With HSE06, we obtain for a sheet of TiS2 a calculated direct band gap of 1.087 eV.
With PBE+D3(BJ), we obtain for the tantalum molybdenum sulfide TaMoS₄ [No. 8] ((100) biaxial strain, ε = +1.5%) a near-Fermi-level density of states (DOS, window half-width ≈ 0.2 eV) of 0.433 states/eV per atom, a strain energy Es of 6.230 meV per atom and a mean in-plane stress σ∥ (positive = tensile) of 3.771 GPa.
With LDA, we obtain for VCl2 [C2/m] a CBM effective mass of 1.56 m0.
With PBEsol, we obtain for Mo5RuAl2 [P-4m2] (+1.6% biaxial strain in the (110) plane) (remark: doubtful) a near-Fermi-level density of states (DOS, window half-width ≈ 0.2 eV) of 0.611 states/eV per atom.